First-principles data

a KMnTe2(100) slab (I-4m2, No. 119) (6.4 Å thick) was studied in r²SCAN, where its surface formation energy equals 0.43 J m-2.
The (11-20) surface of CeAgGe (P63mc) (9.0 Å film) was studied in PBEsol, where its surface formation energy equals 1.30 J m-2.